Q: What does r2SCAN+rVV10//rev-vdW-DF2 give for Al(Me-amd)(CH3)2 adsorbed on Al/Cu-terminated θ-CuAl2(101) (Me-amd: N,N'-dimethylacetamidinate) (remark: the same calculation in rev-vdW-DF2 missed its lab check on binding energies)?
A: The harmonic ΔG$_{ads}$ at 200 °C, 10 Pa is -0.06 eV, the harmonic ΔG$_{ads}$ at 300 °C, 10 Pa is 0.25 eV and the harmonic ΔG$_{ads}$ at 400 °C, 10 Pa is 0.56 eV.

Q: What does r2SCAN+rVV10//rev-vdW-DF2 give for Co(tmeda)Cl2 adsorbed on Si-terminated CoSi2(111) (tmeda: tetramethylethylenediamine) (remark: the same calculation in rev-vdW-DF2 missed its lab check on binding energies; some starts fell apart, so it may be short-lived)?
A: The harmonic ΔG$_{ads}$ at 200 °C, 10 Pa is -0.76 eV, the harmonic ΔG$_{ads}$ at 300 °C, 10 Pa is -0.45 eV and the harmonic ΔG$_{ads}$ at 400 °C, 10 Pa is -0.15 eV.

Task: estimate the optB88-vdW//rev-vdW-DF2 result for RuF4 adsorbed on the Al/Ru-terminated RuAl(110) surface (remark: the same calculation in rev-vdW-DF2 missed its lab check on binding energies; some starts fell apart, so it may be short-lived).
Answer: harmonic ΔG$_{ads}$ at 200 °C, 10 Pa -3.98 eV, harmonic ΔG$_{ads}$ at 300 °C, 10 Pa -3.68 eV and harmonic ΔG$_{ads}$ at 400 °C, 10 Pa -3.39 eV

Q: What does rev-vdW-DF2 give for Co(acac)2 on the Al/Co-terminated CoAl(110) surface (acac: acetylacetonate) (remark: this method missed its lab check on binding energies; the program warned about an electronic state)?
A: The harmonic ΔG$_{ads}$ at 200 °C, 10 Pa is -1.45 eV, the harmonic ΔG$_{ads}$ at 300 °C, 10 Pa is -1.06 eV and the harmonic ΔG$_{ads}$ at 400 °C, 10 Pa is -0.68 eV.

Task: estimate the optB88-vdW//rev-vdW-DF2 result for AlH2(CH3) adsorbed on Al-terminated D023-ZrAl3(110) (remark: the same calculation in rev-vdW-DF2 missed its lab check on binding energies).
Answer: harmonic ΔG$_{ads}$ at 200 °C, 10 Pa -0.81 eV, harmonic ΔG$_{ads}$ at 300 °C, 10 Pa -0.55 eV and harmonic ΔG$_{ads}$ at 400 °C, 10 Pa -0.28 eV

Task: estimate the optB88-vdW//rev-vdW-DF2 result for Al(CH$_2$CHCH$_2$)(C$_2$H$_5$)$_2$ adsorbate on NiAl(100), Al-terminated (remark: the same calculation in rev-vdW-DF2 missed its lab check on binding energies; some starts fell apart, so it may be short-lived).
Answer: harmonic ΔG$_{ads}$ at 200 °C, 10 Pa -1.40 eV, harmonic ΔG$_{ads}$ at 300 °C, 10 Pa -1.08 eV and harmonic ΔG$_{ads}$ at 400 °C, 10 Pa -0.76 eV

Task: estimate the rev-vdW-DF2 result for IrF$_5$ adsorbed on the Ir(100) surface (remark: this method missed its lab check on binding energies).
Answer: harmonic ΔG$_{ads}$ at 200 °C, 10 Pa -2.68 eV, harmonic ΔG$_{ads}$ at 300 °C, 10 Pa -2.38 eV and harmonic ΔG$_{ads}$ at 400 °C, 10 Pa -2.08 eV

Task: estimate the r2SCAN+rVV10//rev-vdW-DF2 result for Mo(PhEt)2 adsorbed on Mo(111) (PhEt: ethylbenzene) (remark: the same calculation in rev-vdW-DF2 missed its lab check on binding energies; an adsorbate's ring lies on the surface, and has nearly left its metal; some starts fell apart, so it may be short-lived).
Answer: harmonic ΔG$_{ads}$ at 200 °C, 10 Pa -1.76 eV, harmonic ΔG$_{ads}$ at 300 °C, 10 Pa -1.47 eV and harmonic ΔG$_{ads}$ at 400 °C, 10 Pa -1.19 eV

Task: estimate the rev-vdW-DF2 result for Al(CH$_2$CHCH$_2$)Cl$_2$ adsorbate on Ni$_2$Al$_3$(10$\bar{1}$1), Al-terminated (remark: this method missed its lab check on binding energies).
Answer: harmonic ΔG$_{ads}$ at 200 °C, 10 Pa -1.32 eV, harmonic ΔG$_{ads}$ at 300 °C, 10 Pa -1.01 eV and harmonic ΔG$_{ads}$ at 400 °C, 10 Pa -0.70 eV

Task: estimate the rev-vdW-DF2 result for CH2F2 adsorbed on Rh(100) (remark: this method missed its lab check on binding energies).
Answer: harmonic ΔG$_{ads}$ at 200 °C, 10 Pa 0.83 eV, harmonic ΔG$_{ads}$ at 300 °C, 10 Pa 1.03 eV and harmonic ΔG$_{ads}$ at 400 °C, 10 Pa 1.23 eV

Task: estimate the optB88-vdW//rev-vdW-DF2 result for Al(N(CH3)2)2(Me-amd) adsorbed on Al/Rh-terminated RhAl(110) (Me-amd: N,N'-dimethylacetamidinate) (remark: the same calculation in rev-vdW-DF2 missed its lab check on binding energies).
Answer: harmonic ΔG$_{ads}$ at 400 °C, 10 Pa -0.06 eV

Q: What does r2SCAN+rVV10//rev-vdW-DF2 give for Al(CH$_3$)ClI adsorbate on Al/Cu-terminated η2-CuAl(001) slab (axes b < c < a) (remark: the same calculation in rev-vdW-DF2 missed its lab check on binding energies)?
A: The harmonic ΔG$_{ads}$ at 200 °C, 10 Pa is -0.92 eV, the harmonic ΔG$_{ads}$ at 300 °C, 10 Pa is -0.64 eV and the harmonic ΔG$_{ads}$ at 400 °C, 10 Pa is -0.37 eV.

Q: What does RPBE//rev-vdW-DF2 give for HfCpCl3 adsorbed on Hf/N-terminated HfN(100) (remark: the same calculation in rev-vdW-DF2 missed its lab check on binding energies)?
A: The harmonic ΔG$_{ads}$ at 200 °C, 10 Pa is 0.08 eV, the harmonic ΔG$_{ads}$ at 300 °C, 10 Pa is 0.39 eV and the harmonic ΔG$_{ads}$ at 400 °C, 10 Pa is 0.69 eV.

Q: What does rev-vdW-DF2 give for CH$_3$C(CH$_2$)NCH$_2$/NiSi(010) (Ni/Si-terminated, axis convention b < a < c) (remark: this method missed its lab check on binding energies)?
A: The harmonic ΔG$_{ads}$ at 200 °C, 10 Pa is -1.96 eV, the harmonic ΔG$_{ads}$ at 300 °C, 10 Pa is -1.66 eV and the harmonic ΔG$_{ads}$ at 400 °C, 10 Pa is -1.36 eV.

Task: estimate the optB88-vdW//rev-vdW-DF2 result for adsorbed CH$_3$I on ZrSi$_2$(021) (axes c < a < b) with Si termination (remark: the same calculation in rev-vdW-DF2 missed its lab check on binding energies).
Answer: harmonic ΔG$_{ads}$ at 200 °C, 10 Pa 0.38 eV, harmonic ΔG$_{ads}$ at 300 °C, 10 Pa 0.60 eV and harmonic ΔG$_{ads}$ at 400 °C, 10 Pa 0.82 eV